Calculated properties

r2SCAN ΔSCF on r2SCAN+rVV10 geometries predicts that a surface Co atom (bonded to 9 Co, and to Al and Cl of the adsorbate; 0.1 Å above the adsorbate-free surface's top heavy atom) beside the adsorbed product of the step AlCl3 → AlCl2* + Cl* on clean Co(0001) surface (surface coverage 1.19 nm⁻²) (remark: its lab check passed, but had no case like this; its calibration, in a metal, may not carry over; the product may have lower forms; about the mean of a spin-split line) has a Co 2p3/2 binding energy (referenced to the Fermi level, calibrated to one measured line) of 778.27 eV.

PBEsol ΔSCF on r2SCAN+rVV10 geometries gives a surface Co atom (bonded to 6 Si, and to Cl and W of the adsorbate; 0.5 Å below the adsorbate-free surface's top heavy atom) beside reacted WOCl4 (split into Cl2OW (on Co and Si), Cl (on Si) and Cl (on Co and Si)) on bare CoSi2(111), ending in a Si-Co-Si trilayer (coverage 0.91 per nm²) (remark: its lab check passed, but had no case like this; its calibration, in a metal, may not carry over; other products may be lower) a Co 2p3/2 binding energy (referenced to the Fermi level, calibrated to one measured line) of 778.30 eV.

RPBE ΔSCF on r2SCAN+rVV10 geometries gives a Co atom (bonded to 5 C, and to Si of the surface; one of 2 alike) of intact adsorbed dicobalt hexacarbonyl tert-butylacetylene on clean C54 TiSi2(001) surface (surface coverage 0.64 nm⁻²) (remark: its lab check passed, but had no case like this; the thin slab distorts; the surface is metastable, as it has a lower form; partly dissociated, with a bond stretched by over 18%; its calibration, in a metal, may not carry over; less sure for a transition metal in a compound) a Co 2p3/2 binding energy (referenced to the Fermi level, calibrated to one measured line) of 779.27 eV.

PBEsol ΔSCF on r2SCAN+rVV10 geometries gives a Co atom (bonded to 3 C and Co, and to Rh of the surface) of intact adsorbed dicobalt hexacarbonyl tert-butylacetylene on clean Rh(111) surface (surface coverage 1.01 nm⁻²) (remark: its lab check passed, but had no case like this; partly dissociated, with a bond stretched by over 18%; its calibration, in a metal, may not carry over; at best metastable, as a reacted form is lower; less sure for a transition metal in a compound) a Co 2p3/2 binding energy (referenced to the Fermi level, calibrated to one measured line) of 778.75 eV.

RPBE ΔSCF on r2SCAN+rVV10 geometries predicts that a Co atom (in C6H5CoO; bonded to 6 C, and to 3 Ti of the surface) of the adsorbed product of the step CoCp(CO)2 → Co(C5H5)(CO)* + CO* on clean Ti(0001) surface (surface coverage 0.84 nm⁻²) (remark: its lab check passed, but had no case like this; its calibration, in a metal, may not carry over; the product may have lower forms; less sure for a transition metal in a compound) has a Co 2p3/2 binding energy (referenced to the Fermi level, calibrated to one measured line) of 778.67 eV.